## MoNbSiC (P-6m2, No. 187), using the NbMoAlC cell parameters
PBE results
calculated band-gap energy: 0.00 eV

## indium phosphide, (111) in-plane biaxial strain of +1.5%
GLLB-SC results
calculated band-gap energy: 1.16 eV
experiment: unstrained InP (sphalerite, F-43m): band gap 1.35 eV (at Γ)

## barium selenide (Fm-3m, No. 225), using the PbSe cell parameters
PBEsol results
calculated band-gap energy: 1.33 eV
experiment: unstrained BaSe (NaCl structure, Fm-3m): band gap 3.42 eV (2 K, indirect, X-Gamma)

## gallium phosphide
PBE0@PBE results
calculated band-gap energy: 2.86 eV
experiment: band gap 2.24 eV (sphalerite, 298 K)

## Be2CaP2 (P-3m1, No. 164)
HSE06@PBE results
calculated band-gap energy: 1.46 eV

## VWC2 (R3m, No. 160)
PBEsol results
calculated band-gap energy: 0.00 eV

## elpasolite InNaK2F6
HSE06@PBE results
calculated band-gap energy: 7.67 eV

## marcasite-type osmium diphosphide
PBEsol results
calculated band-gap energy: 0.78 eV
experiment: band gap 1.2 eV (C18)